DFT results

1. α-cristobalite SiO₂(101) slab bearing 4.9 single silanols (≡Si-OH) per square nanometer of surface, band of the antisymmetric Al-O stretch of OH bonded to Al (mixed with the bend of OH bonded to Si; one mode per cell) at the reacting site before the step Al-O-H* + Hf(NMe2)4 → Al-O-Hf(NMe2)3* + HNMe2 (earlier: AlMe3 monomer binds at O-H and loses Me as CH4, then H2O replaces the grafted group's Me with OH, releasing CH4 (twice)), 1.6 nm² cell: r2SCAN+rVV10 (remark: not checked against measurements) I_IR per cell (E ⊥ surface) 27 km/mol